According to DFT-r2SCAN, an Al15C32HfLu20Pa3Zr(001) slab (Cm, monoclinic) (remark: on the HfAl7 side of (001), C next to Hf, H to C and Hf) has a barrier to splitting gaseous CH4 in r2SCAN of 0.54 eV, a barrier to splitting adsorbed CH4 in r2SCAN of 0.94 eV and a transition-state energy for splitting CH4 in r2SCAN of 0.54 eV.
According to DFT-r2SCAN, the (100) surface of FeSi-type OsSi (P213) (remark: on (100), next to Os) has a barrier to splitting gaseous CH4 in r2SCAN of 0.06 eV, a barrier to splitting adsorbed CH4 in r2SCAN of 0.35 eV, a transition-state energy for splitting CH4 in r2SCAN of 0.06 eV and an energy of CH4's fragments side by side in r2SCAN of -0.24 eV.
At the DFT-r2SCAN level, the (10-11) surface of Mg4CrRhV6O16 (R-3m) (remark: on (10−11), with the saddle 0.34 eV below the gas) shows a barrier to splitting gaseous CH4 in r2SCAN of 0.00 eV.
At the DFT-r2SCAN level, an As3GaHf2(001) slab (P-4m2, tetragonal) (remark: on (001), C next to Hf, H to As and Hf) shows a barrier to splitting gaseous CH4 in r2SCAN of 2.1 eV and a transition-state energy for splitting CH4 in r2SCAN of 2.10 eV.
At the DFT-r2SCAN level, an Ir2S2SnTe(001) slab (P21, monoclinic) (remark: on (001), next to Ir) shows a barrier to splitting gaseous CH4 in r2SCAN of 0.45 eV, a barrier to splitting adsorbed CH4 in r2SCAN of 0.55 eV and a transition-state energy for splitting CH4 in r2SCAN of 0.45 eV.
At the DFT-r2SCAN level, a Sn3TiY3Zr(0001) slab (P-6c2, hexagonal) (remark: on (0001), next to Zr) shows a barrier to splitting gaseous CH4 in r2SCAN of 0.42 eV, a barrier to splitting adsorbed CH4 in r2SCAN of 0.73 eV and a transition-state energy for splitting CH4 in r2SCAN of 0.42 eV.
At the DFT-r2SCAN level, an AsKReTe7W5(100) slab (Pm, monoclinic) (remark: on the Te side of (100), next to As) shows a barrier to splitting gaseous CH4 in r2SCAN of 1.56 eV, an energy of CH4's fragments side by side in r2SCAN of -0.31 eV and a transition-state energy for splitting CH4 in r2SCAN of 1.56 eV.